Calculated properties

In experiments on NaBiO3 (R-3), the band gap is 2.6 eV. Within GGA-PBEsol, ilmenite-type sodium metabismuthate is found to have a calculated bandgap energy of 1.26 eV.